DFT results

Cs3CuSiTe3Se (space group Cm), temperature: 300; Boltzmann equation in PET-MAD, on a structure that the potential relaxed and DFT didn't; average κ_L at 300 K (MLIP, BTE): 0.34 W m⁻¹ K⁻¹; κ_L along the highest-κ_L direction (BTE, MLIP, 300 K): 0.45 W m⁻¹ K⁻¹; min. principal κ_L (300 K, BTE, MLIP): 0.26 W m⁻¹ K⁻¹; MLIP-based Boltzmann-transport lattice thermal conductivity anisotropy (highest/lowest direction) at 300 K: 1.73; average isotopically pure lattice thermal conductivity at 300 K (BTE, machine-learning potential): 0.34 W m⁻¹ K⁻¹; MLIP-predicted mean relative line width of the phonon modes at 300 K from the Peierls-Boltzmann equation: 5.19 %
CuZnGaP2 (space group P-4m2), temperature: 300; Boltzmann equation in PET-MAD, on a structure that the potential relaxed and DFT didn't; average κ_L at 300 K (MLIP, BTE): 2.44 W m⁻¹ K⁻¹; κ_L along the highest-κ_L direction (BTE, MLIP, 300 K): 2.56 W m⁻¹ K⁻¹; min. principal κ_L (300 K, BTE, MLIP): 2.18 W m⁻¹ K⁻¹; MLIP-based Boltzmann-transport lattice thermal conductivity anisotropy (highest/lowest direction) at 300 K: 1.17; average isotopically pure lattice thermal conductivity at 300 K (BTE, machine-learning potential): 2.45 W m⁻¹ K⁻¹; MLIP-predicted mean relative line width of the phonon modes at 300 K from the Peierls-Boltzmann equation: 3.33 %
Ca2V5O14 (space group P1), temperature: 300; Boltzmann equation in PET-OMat, on a structure that the potential relaxed and DFT didn't (remark: without scattering by spins); average κ_L at 300 K (MLIP, BTE): 1.30 W m⁻¹ K⁻¹; κ_L along the highest-κ_L direction (BTE, MLIP, 300 K): 1.72 W m⁻¹ K⁻¹; min. principal κ_L (300 K, BTE, MLIP): 0.82 W m⁻¹ K⁻¹; MLIP-based Boltzmann-transport lattice thermal conductivity anisotropy (highest/lowest direction) at 300 K: 2.09; average isotopically pure lattice thermal conductivity at 300 K (BTE, machine-learning potential): 1.30 W m⁻¹ K⁻¹; MLIP lattice thermal conductivity in the a direction at 300 K from the phonon BTE: 1.70 W m⁻¹ K⁻¹
LiYF4 (lithium yttrium fluoride) (space group P4/nbm), temperature: 300; Boltzmann equation in PET-MAD, on a structure that the potential relaxed and DFT didn't; average κ_L at 300 K (MLIP, BTE): 7.61 W m⁻¹ K⁻¹; κ_L along the highest-κ_L direction (BTE, MLIP, 300 K): 9.16 W m⁻¹ K⁻¹; min. principal κ_L (300 K, BTE, MLIP): 4.51 W m⁻¹ K⁻¹; MLIP-based Boltzmann-transport lattice thermal conductivity anisotropy (highest/lowest direction) at 300 K: 2.03; average isotopically pure lattice thermal conductivity at 300 K (BTE, machine-learning potential): 7.65 W m⁻¹ K⁻¹; MLIP-predicted mean relative line width of the phonon modes at 300 K from the Peierls-Boltzmann equation: 2.60 %; vs lab value: LiYF4 (scheelite, I41/a): thermal conductivity = 6 W/(m K) (300 K)
CuO (copper(II) oxide) (space group P4/mbm), temperature: 300; Boltzmann equation in PET-OMat, on a structure that the potential relaxed and DFT didn't; average κ_L at 300 K (MLIP, BTE): 12.70 W m⁻¹ K⁻¹; κ_L along the highest-κ_L direction (BTE, MLIP, 300 K): 19.86 W m⁻¹ K⁻¹; min. principal κ_L (300 K, BTE, MLIP): 9.11 W m⁻¹ K⁻¹; MLIP-based Boltzmann-transport lattice thermal conductivity anisotropy (highest/lowest direction) at 300 K: 2.18; average isotopically pure lattice thermal conductivity at 300 K (BTE, machine-learning potential): 12.86 W m⁻¹ K⁻¹; MLIP-predicted mean relative line width of the phonon modes at 300 K from the Peierls-Boltzmann equation: 2.41 %; vs lab value: CuO (C2/c): thermal conductivity = 13.5 W/(m K) (298 K)
HgIn2SnP4 (space group I-42m), temperature: 300, grain: 50; Boltzmann equation in PET-MAD, on a structure that the potential relaxed and DFT didn't; average κ_L at 300 K (MLIP, BTE): 8.47 W m⁻¹ K⁻¹; κ_L along the highest-κ_L direction (BTE, MLIP, 300 K): 8.63 W m⁻¹ K⁻¹; min. principal κ_L (300 K, BTE, MLIP): 8.15 W m⁻¹ K⁻¹; MLIP-based Boltzmann-transport lattice thermal conductivity anisotropy (highest/lowest direction) at 300 K: 1.06; average isotopically pure lattice thermal conductivity at 300 K (BTE, machine-learning potential): 8.61 W m⁻¹ K⁻¹; MLIP-predicted mean relative line width of the phonon modes at 300 K from the Peierls-Boltzmann equation: 0.58 %
FeRuP8 (space group P2/m), temperature: 300; Boltzmann equation in PET-MAD, on a structure that the potential relaxed and DFT didn't; average κ_L at 300 K (MLIP, BTE): 29.76 W m⁻¹ K⁻¹; κ_L along the highest-κ_L direction (BTE, MLIP, 300 K): 32.08 W m⁻¹ K⁻¹; min. principal κ_L (300 K, BTE, MLIP): 26.44 W m⁻¹ K⁻¹; MLIP-based Boltzmann-transport lattice thermal conductivity anisotropy (highest/lowest direction) at 300 K: 1.21; average isotopically pure lattice thermal conductivity at 300 K (BTE, machine-learning potential): 30.57 W m⁻¹ K⁻¹; MLIP-predicted mean relative line width of the phonon modes at 300 K from the Peierls-Boltzmann equation: 0.40 %
CuPtO2 (space group Pmna), temperature: 300; Boltzmann equation in PET-MAD, on a structure that the potential relaxed and DFT didn't; average κ_L at 300 K (MLIP, BTE): 25.61 W m⁻¹ K⁻¹; κ_L along the highest-κ_L direction (BTE, MLIP, 300 K): 30.88 W m⁻¹ K⁻¹; min. principal κ_L (300 K, BTE, MLIP): 19.71 W m⁻¹ K⁻¹; MLIP-based Boltzmann-transport lattice thermal conductivity anisotropy (highest/lowest direction) at 300 K: 1.57; average isotopically pure lattice thermal conductivity at 300 K (BTE, machine-learning potential): 26.00 W m⁻¹ K⁻¹; MLIP-predicted mean relative line width of the phonon modes at 300 K from the Peierls-Boltzmann equation: 1.32 %
KTlAl2O4 (space group Pbca), temperature: 300; Boltzmann equation in PET-MAD, on a structure that the potential relaxed and DFT didn't; average κ_L at 300 K (MLIP, BTE): 1.59 W m⁻¹ K⁻¹; κ_L along the highest-κ_L direction (BTE, MLIP, 300 K): 1.93 W m⁻¹ K⁻¹; min. principal κ_L (300 K, BTE, MLIP): 1.29 W m⁻¹ K⁻¹; MLIP-based Boltzmann-transport lattice thermal conductivity anisotropy (highest/lowest direction) at 300 K: 1.49; average isotopically pure lattice thermal conductivity at 300 K (BTE, machine-learning potential): 1.59 W m⁻¹ K⁻¹; MLIP-predicted mean relative line width of the phonon modes at 300 K from the Peierls-Boltzmann equation: 6.93 %
ZnS (zinc(II) sulfide) (space group F-43m), temperature: 300; Boltzmann equation in PET-MAD, on a structure that the potential relaxed and DFT didn't; average κ_L at 300 K (MLIP, BTE): 44.33 W m⁻¹ K⁻¹; κ_L along the highest-κ_L direction (BTE, MLIP, 300 K): 44.33 W m⁻¹ K⁻¹; min. principal κ_L (300 K, BTE, MLIP): 44.33 W m⁻¹ K⁻¹; MLIP-based Boltzmann-transport lattice thermal conductivity anisotropy (highest/lowest direction) at 300 K: 1.00; average isotopically pure lattice thermal conductivity at 300 K (BTE, machine-learning potential): 50.85 W m⁻¹ K⁻¹; MLIP-predicted mean relative line width of the phonon modes at 300 K from the Peierls-Boltzmann equation: 1.84 %; vs lab value: thermal conductivity = 27 W/(m K) (m-ZnS grade)
La6CuIn3Te14 (space group P3), temperature: 300; Boltzmann equation in PET-MAD, on a structure that the potential relaxed and DFT didn't; average κ_L at 300 K (MLIP, BTE): 0.51 W m⁻¹ K⁻¹; κ_L along the highest-κ_L direction (BTE, MLIP, 300 K): 0.52 W m⁻¹ K⁻¹; min. principal κ_L (300 K, BTE, MLIP): 0.51 W m⁻¹ K⁻¹; MLIP-based Boltzmann-transport lattice thermal conductivity anisotropy (highest/lowest direction) at 300 K: 1.02; average isotopically pure lattice thermal conductivity at 300 K (BTE, machine-learning potential): 0.51 W m⁻¹ K⁻¹; MLIP-predicted mean relative line width of the phonon modes at 300 K from the Peierls-Boltzmann equation: 2.61 %
Zn2W3O8 (space group P63mc), temperature: 300, grain: 50; Boltzmann equation in PET-MAD, on a structure that the potential relaxed and DFT didn't; average κ_L at 300 K (MLIP, BTE): 12.14 W m⁻¹ K⁻¹; κ_L along the highest-κ_L direction (BTE, MLIP, 300 K): 14.52 W m⁻¹ K⁻¹; min. principal κ_L (300 K, BTE, MLIP): 7.38 W m⁻¹ K⁻¹; MLIP-based Boltzmann-transport lattice thermal conductivity anisotropy (highest/lowest direction) at 300 K: 1.97; average isotopically pure lattice thermal conductivity at 300 K (BTE, machine-learning potential): 12.30 W m⁻¹ K⁻¹; MLIP-predicted mean relative line width of the phonon modes at 300 K from the Peierls-Boltzmann equation: 1.07 %